H/Si(110) (1 H on each first-layer Si), reaction AsH3 → AsH2* + H* (opening one of the surface's Si-Si bonds), surface cell area 1.25 nm², p = 10 Pa | transition-state theory on rev-vdW-DF2//r2SCAN+rVV10 (remark: this method missed its lab check on sticking probabilities; with estimated vibrations) | log10 of the rate constant from the adsorbed state in s⁻¹ at 250 °C -8.4
α-cristobalite SiO₂(101) surface with a single-silanol density of 4.9 nm⁻², reaction O-[C3H9Si]* + MoO2Cl2 → O-MoOCl2(O[C3H9Si])* at a full inhibitor layer of (dimethylamino)trimethylsilane (bound by SiMe3(NMe2) + H* → SiC3H9* + C2H7N; 2.5 per nm²), surface cell area 1.63 nm², p = 10 Pa | transition-state theory on HSE06-D3(BJ)//r2SCAN+rVV10 (remark: not checked against measurements; with estimated vibrations) | log10 of the rate constant from the adsorbed state in s⁻¹ at 400 °C -3.7
attack of OH⁻(aq) that breaks the Hf–O bond of HfF₃-OSi(OH)₃ (a cluster representing hafnium silicate), with 3 extra water molecules treated explicitly, 1 mol L⁻¹ etchant, via hydrolysis | ωB97M-V/SMD//B3LYP-D4 (remark: this method missed its lab check; includes the metal's uptake of water; the metal may hold too few waters; forms with a further bridge, which can be much lower, were left out) | free energy of the pre-reaction complex with respect to the isolated reactants at 25 °C -142.3 kJ/mol | ΔG(separated reactants → product complex) at 25 °C -126.5 kJ/mol
the gas-phase dissociative electron attachment e⁻ + CFBrI2 → CBrI2 + F⁻ | CCSD(T)//ωB97X-D3(BJ) (remark: not checked against measurements) | thermodynamic energy threshold E_thr at 0 K 0.90 eV
water-solvated [Cu(C₇H₅O₂)(H₂O)₂] complex, T-shaped, singlet, ligand bound by 1 carboxyl O; ligand, in any protonation state: benzoate | ωB97M-V/SMD//B3LYP-D4 with no outer waters | Cu partial atomic charge (IAO) 0.73 e | intrinsic atomic orbital charge on the benzoate ligand -0.77 e | average IAO charge per water ligand 0.02 e | maximum hydrogen IAO charge 0.442 e
bare m-HfO₂(1̄11) surface, ordered monolayer of the phosphonic acid C2H7O3P (R-PO(OH)2 → RPO3H* + H*, R = ethyl, H* on a surface anion), coverage 4.58 molecules nm⁻², 2 per surface cell | rev-vdW-DF2 (remark: a proton has passed between the heads, so the equation gives their average form) | mean count of surface attachment bonds 1.5 per molecule | bond length ⟨r(O_mol–Hf_surf)⟩ 2.16 angstrom
fluorine-on-oxygen substitutional defect in InGaZnO₄ (amorphous, low density, 5.53 g/cm³), O site with Zn–O = 1.96 Å and In–O = 2.05, 2.07 Å before defect formation, E_F = E_CBM, chemical potentials from ½F₂ and ½O₂ | DD-PBE0 (remark: a learned potential made the glass; not checked against measurements; one site in one model) | energy of formation for charge state +1 -0.55 eV
In-doped 3C-SiC (F-43m) with 6.25% of the Si sites substituted (3.0×10²¹ cm⁻³), neutral dopants arranged periodically, fixed undoped r2SCAN cell, without spin-orbit interaction | TASK on r2SCAN geometries (remark: not checked against measurements) | distance of E_F below the VB edge (undoped host, equal number of holes, jellium countercharge) 0.273 eV
one Ag atom on free-standing monolayer 1H-MoSe2 with a vacancy of one Mo and three of its Se neighbours (cut from the upper face), where it lands from above | r2SCAN+rVV10 | Bader charge of Ag 0.13 e | Hirshfeld moment on Ag 0.02 Bohr magnetons | net spin magnetization 1 Bohr magnetons | minimum Ag–Se distance 2.64 angstrom | minimum Ag–Mo distance 2.73 angstrom
bond scission of adsorbed Al(CH₃)₂Cl that gives Al(CH₃)₂* and Cl* on molybdenum (321) | r2SCAN+rVV10//rev-vdW-DF2 (remark: the same calculation in rev-vdW-DF2 missed its lab check; it probably has a faster way to split; no saddle, as the path falls straight to the products; the top lies below the separated reactants or products) | energy of the highest point on the proposed path relative to the adsorbed reactant -0.10 eV | E_a,app along the proposed path (gas-phase reactant as reference) -3.23 eV
clean (001)-oriented C54 TiSi₂ surface, P atom (bonded to 3 H, and to Ti of the surface) of intact adsorbed PH3, 0.64 nm⁻² coverage | PBEsol ΔSCF on r2SCAN+rVV10 geometries (remark: not checked against measurements; the thin slab distorts; the surface is metastable, as it has a lower form; at best metastable, as a reacted form is lower) | phosphorus 2p3/2 core-electron binding energy shift (ΔCEBE) from P bonded to 3 H in gaseous PH₃, after addition of the work function of the surface without adsorbate -2.17 eV
amorphous Si3N4 with 4.3 NH2 and 4.3 NH per nm², surface N atom (bonded to N and 3 Si; 2.5 Å below the adsorbate-free surface's top heavy atom) beside reacted XeF2 (split into Xe (with no bond to the surface) and 2 × F (on Si)), coverage 0.86 per nm² | r2SCAN+rVV10 (remark: one small patch, and a learned potential made the glass; the surface is metastable, as it has a lower form; other products may be lower) | nitrogen–nitrogen bond length 1.47 angstrom | d_min(N–Si) 1.84 angstrom | max. N-Si bond distance 1.95 angstrom
clean Ti(0001), etch step NF3(g) → 3 F (each on 3 Ti) + N (on 3 Ti) (NF3 breaking its N-F bond), in-plane supercell area: 1.19 nm2 | rev-vdW-DF2//r2SCAN+rVV10 (remark: not checked against measurements; its electronic state is in doubt; r2SCAN+rVV10's magnetism here may be an artefact) | intrinsic activation energy (relative to the adsorbed reactant) -0.06 eV | apparent activation barrier relative to the separated reactants -0.38 eV | activation barrier in the reverse direction 16.90 eV | overall energy barrier (largest energy rise from any state to any later state) 0.00 eV
Ti-adsorbed γ-TiAl(110), Al-terminated, periodic surface cell of 1.37 square nanometres | RPBE//rev-vdW-DF2 (remark: not checked against measurements; the surface itself rearranges) | average formation energy per adsorbate at a coverage of 18.3 nm⁻², relative to bulk Ti 0.10 eV
electron-induced breakup of a free Mo(PH₃) molecule into atomic molybdenum, the PH₃⁺ cation and 2 outgoing electrons | CCSD(T)//ωB97X-D3(BJ) (remark: not checked against measurements; a species has a lower, rearranged form) | thermodynamic energy threshold E_thr at 0 K 9.96 eV
MoNi3 (Pmmn), (010) top surface, current along [100], single crystal with fully diffuse surfaces, with the a axis shorter than b | r2SCAN + a Boltzmann size-effect model (remark: not checked against measurements; its bulk resistivity comes from a calculation that missed its lab check) | electrical resistivity at T = 295 K for a square cross-section interconnect line with 5 nm width 98.0 micro-ohm cm | electrical resistivity at T = 295 K for a square cross-section interconnect line with 10 nm width 69.3 micro-ohm cm | electrical resistivity at T = 295 K for a square cross-section interconnect line with 20 nm width 55.7 micro-ohm cm
bare CoSi2(111), ending in a Si-Co-Si trilayer, Cl atom (in CH3Cl2Si; bonded to Si, and to Si of the surface) of reacted SiMeCl3 (split into CH3Cl2Si (on Co and Si) and Cl (on Co and Si)), coverage 0.91 per nm² | r2SCAN ΔSCF on r2SCAN+rVV10 geometries (remark: its lab check passed, but had no case like this; other products may be lower) | Cl 2p3/2 binding energy (referenced to the Fermi level, calibrated to one measured line) 198.99 eV
amorphous GeO2, reaction Ge-O + H2 → Ge-H + H-O of one molecule with one Ge-O bond, at one 1.75 Å bond picked as typical, with the attacked Ge bonded to 4 O, and the leaving O to 2 Ge at an angle of 132° to the bond | PBE0-D3(BJ) on r2SCAN+rVV10 geometries (remark: not checked against measurements; a learned potential made the glass) | reactant complex energy with respect to the isolated molecule and the empty glass -0.10 eV
Ni1 Si1 (Pnma), lithium diffusing by the vacancy mechanism, Si sublattice, paired with V_Si, lattice parameters b < a < c | optB86b-vdW on r2SCAN geometries (remark: the same calculation in r2SCAN missed its lab check) | activation energy of diffusion at a fixed vacancy concentration 1.26 eV
gas-phase reaction Ti(NMe2)(OH)3 → Ti(NMe2)(OH)2 + OH | a collision-limit estimate on ωB97M(2)//PBE0-D3(BJ) (remark: not checked against measurements) | log10 of an upper bound on the high-pressure rate constant in s⁻¹ at 200 °C -31.6 | log10 of an upper bound on the high-pressure rate constant in s⁻¹ at 300 °C -23.1 | log10 of an upper bound on the high-pressure rate constant in s⁻¹ at 400 °C -17.1
IrF(NH₂) + F⁻ channel of DEA to gaseous IrF₂(NH₂) | r2SCAN-D4//ωB97X-D3(BJ) (remark: not checked against measurements; a ground state's spin is unsure) | thermodynamic energy threshold E_thr at 0 K 0.62 eV
the gas-phase dissociation BF(NH3) → BF + NH3 | ωB97M-V//ωB97X-D3(BJ) (remark: not checked against measurements) | energy required to break the bond at T = 0 K 0.05 eV
amorphous Al₂O₃ film surface with an areal OH density of 7.2/nm², reaction O-H* + WCl5 → O-WCl4* + HCl, 1.11 nm² periodic slab model | r2SCAN+rVV10 (remark: this method missed its lab check on barriers; a lower path may exist; one patch of a glass that a learned potential made; the slab has a lower form) | ΔE_TS (vs. separated reactants) -1.41 eV
B1 N1 (F4̄3m), 1/2[11̄0](111) slip, shuffle plane, 3% tension along the slip-plane normal, work done against that constant stress included | r2SCAN meta-GGA (remark: not checked against measurements; the crystal is soft or unstable, so it depends on the cell's height) | unstable stacking energy, atoms relaxed laterally as well as along the fault normal 6067 mJ/m² | normalized displacement at the GSFE curve maximum, with sideways relaxation also allowed 0.5